First-principles data

PET-MAD-S 1.6 (machine-learned potential) gives ordered Cd0.5Zn0.5WO4 (P2) a volume of 11.7 Å³ per atom.
PBE+D3(BJ) gives monoclinic NaOH (010) (10.1 Å film) (remark: doubtful: it includes the strain energy of another functional's geometry) an E_surf of 0.61 J m⁻².
DFT (PBEsol) predicts that GeSi2N4 (010) (P2_1/m) (7.5 Å film) (remark: doubtful: it includes the strain energy of another functional's geometry) has an E_surf of 2.63 J m⁻².
r2SCAN meta-GGA predicts that the (11-20) surface of Ga5P3As2 (R3m) (7.9 Å film) has a CBM depth below vacuum of 4.03 eV.
r2SCAN meta-GGA gives As substituting for S in a sheet of WS2 (7.14% As) a calculated largest energy gap near the Fermi level of 1.752 eV and a calculated HOMO-LUMO gap of 0.000 eV.
DFT (PBEsol) gives Ni2Ga3 (0001) (P-3m1) (9.9 Å film) an average DOS within approximately ±0.2 eV of the Fermi level of 0.376 states/eV per atom.
r2SCAN meta-GGA gives Co (111) (Fm-3m) (8.1 Å film) an average DOS within approximately ±0.2 eV of the Fermi level of 0.720 states/eV per atom, a spin polarisation in the vicinity of the Fermi level of -64.37 % and a largest on-site spin moment of 1.972 μ_B.
DFT (PBEsol) predicts that Ga2AlAs2Sb (I-4m2) (remark: doubtful: the gap is so narrow that the bands may be crossed or inverted) has a calculated E_g of 0.07 eV.